Calculated properties

OH on the clean (11-20) surface of 4H-polytype SiC, coverage 0.93 per nm², intact by r2SCAN+rVV10 => shortest interfacial O-Si bond, adsorbate O to substrate Si 1.63 Å, largest change in O–H bond distance upon adsorption -0.008 Å